RPBE//r²SCAN+rVV10 predicts that the reaction Sn* + 4 F* + 4 SiBr4(g) → Sn vacancy + SnBr4(g) + 4 SiFBr3(g) at a top Sn atom (originally bonded to 6 F) on (001)-oriented SnF4 surface (1.65 nm² slab cell) (remark: r2SCAN+rVV10 missed its lab check on which materials etch) has an overall reaction energy per atom removed of -2.42 eV.

HSE predicts that Al on Si's site next to Mg on Si's site in beta-Si3N4 (space group P63/m) (in its lowest form at each charge) (remark: the supercell may bias an open shell's anisotropy; not checked against measurements) has a (0/-1) charge transition level above the VBM at -1.5% hydrostatic volume change of 0.529 eV, a (0/-1) charge transition level above the VBM at +1.5% hydrostatic volume change of 0.527 eV, a defect level E(0/-1) − Ev, (001) biaxial strain of -2% of 0.548 eV, a defect level E(0/-1) − Ev, (001) biaxial strain of +2% of 0.518 eV, an ε(0/-1) − E_VBM for the lowest-energy orientation under [100] uniaxial stress at -1% strain of 0.549 eV and an ε(0/-1) − E_VBM for the lowest-energy orientation under [100] uniaxial stress at +1% strain of 0.568 eV.

HISS + one-dimensional multiphonon theory with HSE06 coupling gives the complex formed by vanadium at the Si position and a Si vacancy in 4H-silicon carbide (space group P63mc, hexagonal) (hk configuration on Si sites, total magnetic moment 1 μ_B for q = 0 and 2 μ_B for q = -1) (remark: the same atoms are lower as another defect; the spin is unsure; may be a broken-symmetry spin state; other routes probably dominate; such values missed their lab check badly, and real capture can be far faster) a σp(T = 300 K) for direct multiphonon capture of a hole at a defect of charge -1 of 1.5e-24 cm².

r²SCAN+rVV10 on rev-vdW-DF2 geometries predicts that an ordered monolayer of the phosphonic acid C7H9O3P (R-PO(OH)2 → RPO3H* + H*, R = benzyl, H* on a surface anion) on clean AlN(10-10) (coverage 3.24 molecules nm⁻², 1 per surface cell) (remark: this kind of calculation missed its lab check; such changes were mostly too negative; protons moved, so the layer isn't quite the equation's product) has a vacuum level shift ΔE_vac on coating, excluding band bending of 1.06 eV.

r²SCAN predicts that Bi_N in tungsten mononitride (space group Pm-3m, cubic) has a Bader charge on Bi of 0.95 e, a local magnetic moment on Bi of 0 μ_B, a relaxation volume of 18.8 Å^3, a d_min(Bi-N) of 2.24 Å and a d_min(Bi-W) of 2.76 Å.

rev-vdW-DF2 predicts that CH3NH2 adsorbed on Al-terminated NiAl(100) has a ΔE_ZPE upon adsorption of 0.08 eV, a net charge of the adsorbed species by Bader analysis of -0.13 e, an adsorption-induced work function change at a coverage of one adsorbate per 1.0 nm² of -0.76 eV and a highest harmonic wavenumber of the adsorbate of 3300 cm⁻¹.

rev-vdW-DF2 gives the band of the symmetric C-H stretch of CH2 bonded to two C (one mode per cell) at the reacting site after the step Si-H* + Ru(EtCp)(dmpd) → Si-Ru(EtCp)* + Hdmpd (dmpd = 2,4-dimethylpentadienyl) on H-terminated Si(100)-(2×1) (one H per dimer atom) (1.2 nm² per periodic cell) (remark: the product may have lower forms) a harmonic frequency ω of 2897 cm⁻¹.

GGA-PBEsol gives Ti substitution for Al at the coincidence-lattice interface between IrAl(110) and O-terminated α-quartz SiO2(0001) (one solute per 1.27 nm² of interface, lattice-matched at 10:6 surface cells with a 0° twist, mismatch strain of 1.4% and -0.6% taken up by SiO2) (remark: the same calculation in r2SCAN missed its lab check; an idealized interface, with no sites tried inside the SiO2; the partner has distorted; the conductor would break within itself first; the fracture surfaces are metastable; the bare oxygen-rich face may have a lower form) a change in Griffith work of interfacial separation per solute atom (Rice-Wang, negative if embrittling), solute on the IrAl fracture surface of 0.51 eV.

HSE06 on r²SCAN geometries gives an O atom (bonded to 3 In at 2.08 to 2.10 Å) in amorphous In-Ga-Zn-O (In:Ga:Zn = 10:1:1) (pristine, quenched model 7) (remark: such values missed their lab check; a learned potential made the glass) a C_Q(¹⁷O) of 4.71 MHz.

ωB97X-D3(BJ) predicts that the gas-phase conversion of Si(CH3)3(NH2) to Si(CH3)2(NH2)2 via protonolysis by NH3 with release of CH4 has a ΔS of reaction at 1 bar and 298 K of -11.7 J/(mol K) and a vibrational zero-point term in ΔrH of 0.1 kJ/mol.

HSE predicts that Sr on Mo's site in 2H-MoTe2 (space group P63/mmc) (remark: this charge state isn't settled) has a dNN(Sr–Te) at q = -2 of 3.00 Å, a distance of the Sr atom from the lattice site, charge -2 of 0.05 Å, a dNN(Sr–Te) at q = -3 of 2.99 Å and a distance of the Sr atom from the lattice site, charge -3 of 0.01 Å.

harmonic transition-state theory on r²SCAN+rVV10//rev-vdW-DF2 predicts that the reaction Mo(CH2CHCH2)4* → Mo(CH2CHCH2)3* + CH2CHCH2* on Mo(110) precovered with 11.4 H per nm² (1.75 nm² cell) (remark: the same calculation in rev-vdW-DF2 missed its lab check on clean surfaces' barriers; any barrier to entering the layer is left out; may be too fast, as any rise to the separated fragments isn't counted) has a log10 of the unblocked reaction probability per gas-surface encounter at 300 °C (no blocking by the layer) of 0.0.

binary-encounter-Bethe (BEB) theory on G0W0 levels//ωB97X-D3(BJ) gives gaseous WH4 (name: tungsten tetrahydride) (remark: not checked against measurements) a Maxwellian electron-impact ionization rate coefficient at Te = 2 eV of 3.4e-16 m³/s, a Maxwellian electron-impact ionization rate coefficient at Te = 3 eV of 2.5e-15 m³/s, a Maxwellian electron-impact ionization rate coefficient at Te = 5 eV of 1.5e-14 m³/s and a Maxwellian electron-impact ionization rate coefficient at Te = 10 eV of 6.8e-14 m³/s.

LAK on r²SCAN geometries gives an O atom (of a hydroxyl; neighbours Ga at 1.87 Å (which has 4 O), In at 2.19 Å (6 O); H at 0.989 Å; 0.99 Å from the defect) at interstitial H (charge -1; as a hydroxyl; nearest metals Ga at 2.5 Å, In at 2.7 Å, In at 2.8 Å, In at 3.0 Å and Ga at 3.0 Å) in amorphous In-Ga-Zn-O (In:Ga:Zn = 2:3:1) (remark: such values missed their lab check; a learned potential made the glass; it may ionize in a larger cell; metals trap two of the electrons, and in HSE06 such forms are almost never as stable as charge +1) a C_Q(¹⁷O) of -5.45 MHz and a ηQ of 0.80.

HSE predicts that the Al_Mg–B_Mg center in rock-salt magnesium oxide (charge +1, spin 1/2, about Cs symmetry, nucleus: O with 1 B at 1.53 Å and 5 Mg at 2.09 to 2.39 Å, 1.53 Å from the atom with the most spin, mean of 2 alike) has a p-projected spin magnetization within the atom's PAW sphere of 0.021 electrons.

r²SCAN on HSE06 geometries gives the Ga_Zr–N_O center in m-zirconia (charge -1, spin 1/2, on the O site with 3 Zr at a mean 2.09 Å, about C1 symmetry, nucleus: Ga with 5 O at 1.93 to 2.16 Å and 1 N at 1.98 Å, part of the defect, 1.98 Å from the atom with the most spin) (remark: this charge is never the stable one) an e²qQ/h for ⁶⁹Ga of -17.5 MHz and a N↑ − N↓ in the atom's Voronoi cell of -0.007 electrons.

TASK on r²SCAN+rVV10 geometries gives a ferroelectric Pca2_1 Hf0.5Zr0.5O2(111) film sandwiched between Ru(0001) electrodes under short-circuit conditions (6 cation planes thick, ordered alloy, hcp Ru strained to fit the film, abrupt single-domain model, polarization counted from cubic fluorite, with Hf in place of all the outermost cations at its top interface, polarized toward the top interface) (remark: the same calculation in HSE06 missed its lab check) a Schottky barrier for electrons ΦBn (P away from the contact) of 2.18 eV, an electron Schottky barrier height with polarization pointing toward the interface of 2.30 eV, a Schottky barrier for holes ΦBp (P away from the contact) of 3.13 eV and a hole barrier Φh at the interface with positive bound polarization charge of 3.01 eV.

transition-state theory on HSE06-D3(BJ)//r²SCAN+rVV10 predicts that the reaction O-Mn(EtCp)* + H2O → O-Mn(OH)* + EtCpH (co-reactant's ligand exchange; following O-H* + Mn(EtCp)2 → O-Mn(EtCp)* + EtCpH; the grafted Mn is bonded to one O and one OH of the surface) on α-cristobalite SiO2(101) with 4.9 single silanols per nm² (1.63 nm² cell) (remark: r2SCAN+rVV10 missed its lab check on barriers; the products lie above the transition state) has a log10 k_ads→TS (k in s⁻¹) at 300 °C of 7.1 and a log10 k_ads→TS (k in s⁻¹) at 400 °C of 7.8.

rev-vdW-DF2 predicts that the surface reaction Pt(CH2CHCH2)(ads) + O(ads) → Pt(ads) + CH2CH(CH2)O(ads) on Pt(111) (remark: this method missed its lab check; the saddle has no imaginary mode on a rigid slab; the saddle is only one stage's, and another may be higher; the barrier may be too low, as DFT didn't follow the whole path; DFT didn't follow the whole path) has an activation barrier with respect to the separately adsorbed reactants of 2.17 eV.

B3LYP-D4/C-PCM gives the second intermediate in the aqueous cleavage of the Ge-Ge bond of Ge(GeH3)(OH)2-GeH3 (a cluster model of germanium) by HF (4 further explicit waters, etchant at 1 mol/L, associative path; at this point: with the bond broken and a new group on the center) a length of the Ge–Ge bond to the leaving group of 4.187 Å, a germanium–fluorine distance in the new bond of 1.788 Å and an entering group–reaction centre–leaving group bond angle of 146 deg.

TASK on r²SCAN geometries predicts that AlAs (F-43m) with C replacing 1.56% of the Al atoms (3.4×10²⁰ cm⁻³) (neutral dopants in a periodic supercell, undoped r2SCAN lattice parameters, without SOC) (remark: not checked against measurements) has a computed centre of gravity of the minority-spin impurity band in the band gap above the top of the valence band of 1.76 eV, a computed low-energy edge of the spin-minority impurity band (IB) in the forbidden gap, measured from the VB top of 1.50 eV, a computed upper edge of the minority-spin impurity band in the gap, measured from the valence band maximum of 1.83 eV, a fractional occupancy of the in-gap impurity band in the minority-spin channel of 4 %, a proportion of the impurity-induced minority-spin gap states residing on carbon of 25 % and a contribution of the atoms neighboring C to the minority-spin in-gap impurity band of 44 %.

HSE predicts that an N vacancy with added Cl near the Al2O3/Al0.25Ga0.75N(0001) interface (interface 1 (Al2O3 on Ga-polar Al0.25Ga0.75N(0001)), 1.5 Å into the Al0.25Ga0.75N) (remark: one site in one model) has a net spin magnetic moment in charge state +2 of 0.00 μ_B, a nearest-neighbor distance of the Cl atom, to Al, charge state +2 of 2.332 Å and a q_IAO(Cl), charge state +2 of 0.03 e.

PBEsol on r²SCAN geometries predicts that Mo migration by the vacancy mechanism in Ni2Al3 (space group P-3m1) (on Ni's site, paired with a vacancy of Ni) (remark: not checked against measurements) has an Eb(solute–vacancy), with Eb > 0 for attraction of 0.91 eV.

r²SCAN+rVV10//rev-vdW-DF2 gives cleavage of WOCl4* into WCl4* + O* on a tetragonal WSi2(112) slab terminated by Si and pre-covered by 4.8 CH3 per nm² (slab cell with a surface area of 1.24 nm²) (remark: the same calculation in rev-vdW-DF2 missed its lab check on clean surfaces' barriers; the clean surface was searched harder than the layer; it binds differently on the clean surface) a change in apparent activation energy relative to the clean surface, both measured from the gas phase of 1.76 eV.